{"formula": "amorphous InGaZnO4 (cooled at 270 K/ps)", "case": "Zn atom (bonded to 4 O; 2.90 Å from the defect) at interstitial H (charge -1; as a hydroxyl; nearest metals Ga at 2.5 Å, Ga at 2.6 Å, Zn at 2.6 Å, Ga at 2.8 Å and Zn at 2.9 Å)", "xc": "LAK on r2SCAN geometries", "remark": "such values missed their lab check; a learned potential made the glass; it may ionize in a larger cell; metals trap two of the electrons, and in HSE06 such forms are almost never as stable as charge +1", "nuclear quadrupole coupling constant C_Q of ⁶⁷Zn [MHz]": 23.6}
{"formula": "non-crystalline SiO2 with 4.1 surface OH groups per square nanometer", "case": "reaction Ru(tmm)(CO)3 → Ru(tmm)(CO)2* + CO (Ru(tmm)(CO)3 = tricarbonyl(trimethylenemethane)ruthenium) at a full inhibitor layer of benzotriazole (bound by benzotriazole + OH* → C6H4N3* + H2O; 2.1 per nm²), less one molecule per cell,, 1.45 nm² surface unit cell", "xc": "r2SCAN+rVV10", "remark": "not checked against measurements; one patch of a glass that a learned potential made; the reference layer relaxed to a lower form; the slab has a lower form", "reaction energy with the products still adsorbed, referenced to the separated reactants [eV]": 0.89, "ΔE_rxn (separated reactants → separated products) [eV]": 1.15}